CoIrGe2 (space group P21/m), no spin
functional: r2SCAN
crystallographic density D_x: 11.48 g/cm3
energy of cohesion: 5.09 eV/atom
DOS at E_F: 0.576 per eV per atom